Simulation summary

Compound, Functional, Shortest bond from adsorbate Ir to surface Ir [Å], "d(C_ads–Ir_surf), shortest [Å]", C–H bond length in the adsorbate [Å], Maximum Ir-C bond length within the adsorbate [Å], d_max(C-C) within the adsorbate [Å]
adsorbed Ir(CH2CHCH2)(CH2CCH2) on Ir(211), rev-vdW-DF2, 2.65, 2.01, 1.16, 2.22, 1.49